gaseous Fe(CO)4, name: tetracarbonyliron by r2SCAN-D4//ωB97X-D3(BJ) (remark: a ground state's spin is unsure) => electronic energy of the singlet relative to the triplet 0.29 eV
CO2 adsorbate on a hydroxylated monoclinic HfO2(-111) surface with terminal and bridging OH coverages of 2.3 and 2.3 per nm², respectively, molecularly adsorbed at 0.76 per nm² by rev-vdW-DF2//r2SCAN+rVV10 (remark: not checked against measurements; at best metastable, as a reacted form is lower in r2SCAN+rVV10) => adsorption energy (negative if bound) -0.70 eV